DFT results

According to r2SCAN, an In atom (bonded to 5 O; to 6 O without the defect; 2.82 Å from the defect) at an O vacancy (charge +2; the missing O was bonded to 2 In and 1 Ga; nearest metals Ga at 2.1 Å, In at 2.4 Å, In at 2.8 Å, Ga at 3.5 Å and In at 3.8 Å) in amorphous InGaZnO₄ cooled from the melt at 270 K/ps (remark: such values missed their lab check, which had only other elements; a learned potential made the glass; includes a lasting rearrangement of the glass) has a C_Q(¹¹⁵In) of -179 MHz and a ηQ of 0.80.